Crystal  Space group  Case  Method  Magnetic moment of Cr [μB]
MoN  Pnma  Cr on Mo's site  PBEsol on r2SCAN geometries  0.69